Within DFT (PBEsol), Al3AsP2 (#156) is found to have a heat of formation of -0.52 eV/atom. Cd3ZnPbSeTe4 (C222) was studied in DFT (PBEsol) (remark: doubtful: it includes the strain energy of another functional's geometry), where its heat of formation equals -0.31 eV/atom. MnCoTe2 (P-3m1) was studied in DFT (PBE), where its heat of formation equals -0.03 eV/atom. ordered W0.25Mo0.75O2 (#187) was studied in DFT (PBE) (remark: doubtful: it includes the strain energy of another functional's geometry), where its heat of formation equals -1.88 eV/atom. K2TaSbO6 (#123) was studied in SCAN (remark: doubtful: it includes the strain energy of another functional's geometry), where its heat of formation equals -2.36 eV/atom. LaAlPAs (#156) was studied in DFT-LDA, where its heat of formation equals -0.53 eV/atom. In the lab, TaN (phase not stated) shows a formation enthalpy of -243.3 kJ/mol (298 K). ε-TaN (#189) was studied in DFT (PBEsol) (remark: doubtful: it includes the strain energy of another functional's geometry), where its heat of formation equals -1.57 eV/atom. Ga2BAsSb2 (#44) was studied in DFT (PBEsol), where its heat of formation equals 0.11 eV/atom. Ge2Sc2Te5 (Cm) was studied in WC (remark: doubtful: it includes the strain energy of another functional's geometry), where its heat of formation equals -0.70 eV/atom. Within DFT (PBEsol), CuIn (#221) (remark: doubtful: it includes the strain energy of another functional's geometry) is found to have a heat of formation of 0.16 eV/atom. In3AlNAs3 (#156) was studied in PBE+D3, where its heat of formation equals -0.18 eV/atom. Within rSCAN, BaZn2Ga2 (#129) (remark: doubtful: it includes the strain energy of another functional's geometry) is found to have a heat of formation of -0.35 eV/atom.